Computed values

With r²SCAN+D4, we obtain for CsAg2TlCl4 in P2/m a conduction-band effective mass of 0.52 m_e.